Calculated properties

crystal, symmetry, case, theory, remark, result
wurtzite aluminum nitride, P6_3mc, "Ga_Al-V_N associate, charge -2, spin 1/2, about Cs symmetry, nucleus: Al with 3 N at 1.94 to 1.96 Å, 2.71 Å from the atom with the most spin, mean of 2 alike", HSE, the isotropic part lacks core polarization, isotropic ²⁷Al hyperfine coupling a 338 MHz; axial ²⁷Al hyperfine coupling b (A∥ = a + 2b) 19.8 MHz
otherwise clean GaP(110) surface, -, "reaction Cl* + H* → HCl(g) (recombinative desorption) at two top atoms that face each other across a trough (Ga-Cl and P-H), 1.25 nm² cell", rev-vdW-DF2//r²SCAN+rVV10, not checked against measurements, "reaction energy (to the separated products) 1.27 eV; reaction energy (to the adsorbed products, before desorption) 0.95 eV; desorption energy of the gaseous product 0.31 eV"
monoclinic zirconia, -, "Ga_Zr, charge 0, spin 1/2, about C1 symmetry, nucleus: Zr with 7 O at 2.05 to 2.29 Å, 2.29 Å from the atom with the most spin", HSE, "a lower, rearranged state exists", quadrupole coupling eQVzz/h of ⁹¹Zr -35.4 MHz; field-gradient asymmetry η 0.32; net spin on the atom (in its Voronoi cell) -0.012 electrons; net s spin on the atom (in its PAW sphere) -0.002 electrons; net p spin on the atom (in its PAW sphere) -0.001 electrons; net d spin on the atom (in its PAW sphere) -0.009 electrons
clean Si(100)-p(2×2) with buckled dimers, -, "band of the C-H stretch of CH3 bonded to N (the lower in wavenumber of 2 such; one mode per cell) at the reacting site after the step HfCp(NMe2)3 → Hf(C5H5)(NMe2)2* + NMe2*, 1.2 nm² cell", GGA-PBEsol, not checked against measurements; the product may have lower forms, "infrared intensity (per cell, field normal to the surface) 0.0 km/mol"
gaseous AlMe(iBu), -, name: isobutyl(methyl)aluminium, binary-encounter-Bethe (BEB) theory on G0W0 levels//ωB97X-D3(BJ), not checked against measurements, total electron-impact ionization cross section at 8 eV 0.202 Å²; total electron-impact ionization cross section at 10 eV 0.693 Å²; total electron-impact ionization cross section at 12 eV 1.42 Å²; total electron-impact ionization cross section at 15 eV 3.68 Å²; total electron-impact ionization cross section at 20 eV 8.23 Å²; total electron-impact ionization cross section at 30 eV 14.3 Å²
GaN(0001) with F:Ga(top) = 3:4, -, "reaction Ga* + F* + HCOOH(g) → Ga(HCOO)* + HF(g) at a top Ga atom (originally bonded to 3 N and 3 F), 1.40 nm² cell", r²SCAN+rVV10, not checked against measurements; the polar slab has an unscreened field, reaction energy of the ligand's uptake -1.40 eV
LiF(100) slab, -, "ligand transfer F* + ZrCl4 → Cl* + ZrFCl3, which hands Cl to a top Li atom (originally bonded to 5 F), 1.18 nm² cell", r²SCAN+rVV10, not checked against measurements, adsorption energy before reaction (negative if bound) -0.99 eV; reaction energy (from the separated reactants to the separated products) 0.10 eV
zircon (ZrSiO4), -, "La_Zr, charge +1, spin 1, about C1 symmetry, nucleus: Si with 4 O at 1.60 to 1.65 Å, 1.65 Å from the atom with the most spin", DD-PBE0 on HSE06 geometries, the defect's images may have set the spin's place; the isotropic part lacks core polarization, isotropic ²⁹Si hyperfine coupling a 12.4 MHz; axial ²⁹Si hyperfine coupling b (A∥ = a + 2b) -0.56 MHz
exchange reaction RhHCl2(g) + SiH4(g) → RhH2Cl(g) + SiH3Cl(g), -, -, ωB97M-V//ωB97X-D3(BJ), not checked against measurements, "activation enthalpy at 298 K (from separated reactants, triplet path) 66.3 kJ/mol"
diamond-cubic germanium, -, "C_Ge-N_Ge associate, at the measured lattice, charge -2, spin 1/2, about C1 symmetry, nucleus: Ge with 4 Ge at 2.45 to 2.48 Å, 4.32 Å from the atom with the most spin", DD-PBE0 on HSE06 geometries, probably depends on the cell's size; the isotropic part lacks core polarization, isotropic ⁷³Ge hyperfine coupling a -6.20 MHz; axial ⁷³Ge hyperfine coupling b (A∥ = a + 2b) -1.97 MHz
amorphous InGaZnO4 of low density (5.53 g/cm³), -, "Zn atom (bonded to 4 O; 3.24 Å from the defect) at an O vacancy with one H 3.2 Å away (charge -1; as H on metal; the missing O was bonded to 3 In and 1 Ga; the metals nearest to the vacant site are Zn at 1.4 Å, In at 1.8 Å, In at 2.3 Å, Ga at 3.0 Å and Ga at 3.5 Å)", r²SCAN, "such values missed their lab check; a learned potential made the glass; metals trap two of the electrons, and in HSE06 such forms are almost never as stable as charge +1; includes a lasting rearrangement of the glass", quadrupole coupling C_Q of ⁶⁷Zn -22.0 MHz; field-gradient asymmetry η 0.27
hafnium silicate, I4_1/amd, "Co_Hf, charge -3, spin 1, about C2v symmetry, nucleus: Si with 4 O at 1.60 to 1.64 Å, 3.48 Å from the atom with the most spin, mean of 2 alike", PBEsol on HSE06 geometries, the isotropic part lacks core polarization, isotropic ²⁹Si hyperfine coupling a -2.25 MHz; axial ²⁹Si hyperfine coupling b (A∥ = a + 2b) -0.44 MHz
ordered Mg0.75Cd0.25Te, P-43m, "Co_Mg, an ordered alloy", r²SCAN+rVV10, -, Bader charge of the Co atom (defect charge +1) 0.64 e; Bader charge of the Co atom (defect charge 0) 0.65 e; Bader charge of the Co atom (defect charge -1) 0.38 e
O-deficient site (V_O) with added H close to the a-HfO2/a-Al2O3 interface, -, 0.1 Å into the amorphous Al2O3 from interface 1, r²SCAN, one site in one model; a lower structure may be missing; the passivant doesn't stay bonded at the defect; not checked against measurements, binding energy (positive if bound) relative to a free H atom (charge +2 before and after) 0.82 eV
"Ir(CO)(ads) → Ir(ads) + CO(ads) on IrSi(011) (b < a < c), Si termination, Si precoverage 15.3 nm⁻²", -, 1.57 nm² cell, r²SCAN+rVV10//rev-vdW-DF2, "the same calculation in rev-vdW-DF2 missed its lab check on clean surfaces' barriers; the barrier may be far too high, as the path may not begin at the reactant's lowest pose; the surface itself rearranges; the layer is metastable; only an estimate, as no saddle converged", "energy of the transition state less that on the clean surface, both relative to the gas -2.32 eV"
an extra Ni atom in amorphous Hf2Si2O5N2, -, "charge +1, mean over cells", r²SCAN, a learned potential made the glass, Bader charge of Ni (at the transition state of migration) 0.64 e; net spin moment (at the transition state of migration) 1 μB; distance from Ni to its nearest atom (at the transition state of migration) 1.90 Å; strain energy of the glass (at the transition state of migration) 1.16 eV
wurtzite ZnO, P63mc, "Pt on Zn's site, net spin 1 μB at charge +1 and 0 μB at charge 0", DD-r²SCAN, "the spin is unsure; from an extrapolated curve; such barriers missed their lab check, and real ones can be far lower", classical capture barrier from the configuration-coordinate curves (hole capture at charge 0) 0.32 eV
amorphous Si3N4 surface bearing 4.3 fluorine atoms and 4.3 NH groups per square nanometer, -, "etch step (*N)3SiF + CH3F(g) → (*N)2SiF2 + *N(CH3) (CH3F breaking the Si-N back bond), at the Si that starts bonded to F at 1.58, N at 1.73, N at 1.77 and N at 1.80 Å, whose 1.80 Å bond breaks, 1.16 nm² cell", r²SCAN+rVV10, "a structure isn't fully relaxed; one patch of a glass that a learned potential made; one site of one small amorphous model; the surface is metastable, as it has a lower form", zero-point correction to the activation barrier (from the adsorbed state) -0.01 eV; zero-point correction to the transition-state energy (relative to the separated reactants) 0.03 eV
"zinc- and tungsten-codoped wurtzite GaN, with 37.5% and 12.5% of cation sites occupied, respectively", -, "stress-free, one quasi-random Ga24Zn18W6N48 cell, lowest unconstrained path found for polarization reversal in 48 formula units", r²SCAN, "not checked against measurements; a structure has almost no gap, so the k-mesh may be too coarse", switching barrier 68.2 meV per formula unit
"amorphous multicomponent oxide with In, Ga and Zn cations in a mole ratio of 3:1:1", -, "In atom (neighbours O at 2.10, 2.11, 2.12, 2.17 and 2.27 Å; nearest metal Ga at 2.85 Å; 2.8 Å from the defect) at interstitial H (charge +1; as a hydroxyl; nearest metals Zn at 2.4 Å, In at 2.6 Å, In at 2.7 Å, In at 2.8 Å and In at 3.4 Å)", HSE06 on r²SCAN geometries, "such values missed their lab check, which had only other elements; a learned potential made the glass", quadrupole coupling C_Q of ¹¹⁵In 401 MHz; field-gradient asymmetry η 0.21
the reaction COH* → CO* + H* on Al-terminated D023-ZrAl3(110), -, -, harmonic transition-state theory on rev-vdW-DF2, this method missed its lab check on barriers, "log10 of the forward rate constant in s⁻¹ (200 °C) 9.2; log10 of the forward rate constant in s⁻¹ (300 °C) 9.9; log10 of the forward rate constant in s⁻¹ (400 °C) 10.4; log10 of the backward rate constant in s⁻¹ (300 °C, per site at unit coverages) -0.3"
α-alumina, -, "Ca_Al-Si_Al associate, charge 0, atom: Si with 6 O at 1.81 to 1.83 Å, part of the defect", r²SCAN ΔSCF, such values missed their lab check; the frozen core may make Si's shifts 10 to 20% too large, core-level Si 2p binding-energy shift (relative to Si on Al's site at charge +1) -0.59 eV; initial-state part of the Si 2p shift (relative to Si on Al's site at charge +1) -0.57 eV; final-state (screening) part of the Si 2p shift (relative to Si on Al's site at charge +1) -0.02 eV
AlH3(N(CH3)3) adsorbed on Al-terminated RuAl(100) precovered with 1.9 chd per nm², -, "1.61 nm² cell, chd: 1,3-cyclohexadiene", r²SCAN+rVV10//rev-vdW-DF2, the same calculation in rev-vdW-DF2 missed its lab check on clean surfaces; the clean surface's cell may differ in width, change in adsorption energy from the clean surface (positive if weaker) -0.19 eV
reaction Ir(hfac)(CO)2* + O* → Ir(hfac)(CO)* + CO2* on Ir(111) precovered with 5.0 O per nm², -, "1.61 nm² cell, hfac: hexafluoroacetylacetonate", harmonic transition-state theory on RPBE//rev-vdW-DF2, "the barrier may be far too high, as the path may not begin at the reactant's lowest pose; the barrier may be too low, as DFT didn't follow the whole path; DFT didn't follow the whole path; may be too fast, as any rise to the separated fragments isn't counted", "log10 of the forward rate constant in s⁻¹ (200 °C, per site at unit coverages) -8.2; log10 of the forward rate constant in s⁻¹ (300 °C, per site at unit coverages) -4.4; log10 of the forward rate constant in s⁻¹ (400 °C, per site at unit coverages) -1.8"
reaction HfCp2Cl2* → Hf(cyclo[CCHCHCHCH])CpCl2* + H* on Hf/N-terminated HfN(100), -, -, rev-vdW-DF2, "this method missed its lab check; the barrier may be too low, as DFT didn't follow the whole path", activation barrier from the adsorbed reactant 0.33 eV; energy of the transition state relative to the gas-phase reactant -1.43 eV
gaseous Co(CO)(NO)(NMe3), -, name: carbonyl(nitrosyl)(trimethylamine)cobalt, ωB97X-D3(BJ), -, zero-point energy 3.765 eV
monoclinic gallium oxide, -, "Li_Ga-N_O associate, charge +2, at a 3-fold site of O and a 4-fold site of Ga, C1 symmetry, local vibrational mode: the 3rd highest of 3", r²SCAN, may lie within the host's longitudinal optical band, share of the mode's kinetic energy (on an O 1.74 Å from the defect's Li) 0.69; share of the mode's kinetic energy (on the defect's Li) 0.11
boron arsenide, F-43m, "in biaxial tension in (100), equal strains in the plane, free along its normal", r²SCAN, -, volume change (at 24% biaxial strain) 28.3 %; volume change (at 26% biaxial strain) 28.3 %; volume change (at 28% biaxial strain) 25.6 %
alpha-AlF3 (01-12) slab with one surplus AlF3 formula unit on the surface, -, "reaction Al* + 3 F* + en(g) → AlF3(en)(g) (en = ethylenediamine) at the added Al atom (originally bonded to 5 F), 1.92 nm² cell", ωB97M-V//r²SCAN+rVV10, not checked against measurements, overall reaction energy per atom removed 1.22 eV
gaseous Co(SiH3)(CO)2, -, name: dicarbonyl(silyl)cobalt, G0W0@ωB97X-D3(BJ)//ωB97X-D3(BJ), not checked against measurements; a ground state's spin is unsure, "binding energy of occupied level 1 (counted from the highest, with levels of like energy grouped) 8.2 eV; binding energy of occupied level 2 (counted from the highest, with levels of like energy grouped) 8.4 eV; binding energy of occupied level 3 (counted from the highest, with levels of like energy grouped) 9.0 eV; binding energy of occupied level 4 (counted from the highest, with levels of like energy grouped) 9.1 eV; binding energy of occupied level 5 (counted from the highest, with levels of like energy grouped) 9.2 eV; binding energy of occupied level 6 (counted from the highest, with levels of like energy grouped) 10.3 eV"
elementary step HCOOH* → CHOH* + O* on Rh(211) precovered with 1.7 cyclopentadienyl groups per nm², -, 1.78 nm² cell, rev-vdW-DF2, "this method missed its lab check on clean surfaces' barriers; the barrier may be too high, as the path starts above the reactants' lowest state; the search may have missed a lower arrangement of the layer; any barrier to entering the layer is left out", energy of the transition state relative to the gas-phase reactant 0.14 eV
"amorphous multicomponent oxide with In, Ga and Zn cations in a mole ratio of 3:1:2", -, nearest metal to an H on metal at an O vacancy holding two H (charge 0), LAK ΔSCF on r²SCAN geometries, not checked against measurements; a learned potential made the glass; some sites include a lasting rearrangement of the glass, "core-level In 3d binding-energy shift (relative to its element's mean in the defect-free film, mean over 8 sites where that is In) 0.12 eV; core-level In 3d binding-energy shift (relative to its element's mean in the defect-free film, lowest of 8 sites where that is In) -0.20 eV; core-level In 3d binding-energy shift (relative to its element's mean in the defect-free film, highest of 8 sites where that is In) 0.45 eV; scatter (1σ) of the core-level In 3d binding-energy shift (over 8 sites where that is In) 0.20 eV; core-level In 3d binding-energy shift (relative to its element's mean in the defect-free film, mean over the 3 sites where it's bonded to 4 O and 1 H) 0.14 eV; core-level In 3d binding-energy shift (relative to its element's mean in the defect-free film, mean over the 3 sites where it's bonded to 5 O and 1 H) 0.17 eV"